HSE06 on r2SCAN geometries run on amorphous In-Ga-Zn oxide (In:Ga:Zn = 2:1:1), O atom (bonded to 3 In and 1 Zn; 3.13 Å from the defect) at an O vacancy (charge 0; the missing O was bonded to 2 In and 2 Zn; nearest metals Zn at 1.6 Å, In at 1.9 Å, In at 2.2 Å, Zn at 2.4 Å and In at 3.5 Å) (remark: such values missed their lab check; a learned potential made the glass) finished: quadrupole coupling C_Q of ¹⁷O = 1.53 MHz
HSE06 on r2SCAN geometries run on a-InGaZnO4, O atom (bonded to 2 In and 2 Ga; 2.72 Å from the defect) at an O vacancy (charge +2; the missing O was bonded to 3 In and 1 Zn; nearest metals In at 2.2 Å, In at 2.4 Å, Zn at 2.5 Å, In at 2.5 Å and Zn at 3.1 Å) (remark: such values missed their lab check; a learned potential made the glass) finished: quadrupole coupling C_Q of ¹⁷O = 2.22 MHz
HSE06 on r2SCAN geometries run on a-GaZnO (Ga:Zn = 1:1), O atom (bonded to 1 Ga and 3 Zn at 1.87 to 2.11 Å), quenched sample no. 2, free of defects (remark: such values missed their lab check; a learned potential made the glass; the sign means little, as η is near 1) finished: quadrupole coupling C_Q of ¹⁷O = 4.02 MHz
r2SCAN run on amorphous In-Ga-Zn oxide (In:Ga:Zn = 4:2:3), O atom (bonded to 2 In and 2 Zn; 3.68 Å from the defect) at interstitial H (charge -1; as a hydroxyl; nearest metals Zn at 2.3 Å, Ga at 2.5 Å, Zn at 2.6 Å, In at 2.8 Å and Zn at 2.9 Å) (remark: such values missed their lab check; a learned potential made the glass; it may ionize in a larger cell; metals trap two of the electrons, and in HSE06 such forms are almost never as stable as charge +1; includes a lasting rearrangement of the glass) finished: quadrupole coupling C_Q of ¹⁷O = -0.91 MHz, field-gradient asymmetry η = 0.80